DFT results

formula; method; density [g/cm³]; energy above competing phases [meV/atom]; cohesive energy [eV/atom]; observed
paralstonite barium calcium carbonate; r2SCAN; 3.70; 0; 6.08; density 3.75 g/cm³ (paralstonite)